{"formula": "monoclinic ZrO2", "sg": "P2_1/c, #14", "case": "Pd dopant on a Zr site (PdZr), charge +1, spin 1/2, about C1 symmetry, nucleus: Zr with 7 O at 2.04 to 2.30 Å, 4.78 Å from the atom with the most spin", "xc": "PBEsol on HSE06 geometries", "remark": "hardly checked against measurements for such a metal; a lower, rearranged state exists; the isotropic part is numerically unsure by about 3 MHz; the isotropic part lacks core polarization", "⁹¹Zr Fermi contact term A_iso [MHz]": 0.00}
{"formula": "HfZrO4", "sg": "Pc", "case": "Ga on Hf's site next to Si on Hf's site, polar orthorhombic phase, Hf and Zr in alternate (001) planes, charge 0, spin 1/2, about C1 symmetry, nucleus: Zr with 7 O at 2.01 to 2.39 Å, 2.39 Å from the atom with the most spin", "xc": "HSE06", "remark": "a lower, rearranged state exists; the isotropic part is numerically unsure by about 3 MHz; the isotropic part lacks core polarization", "⁹¹Zr Fermi contact term A_iso [MHz]": 3.53}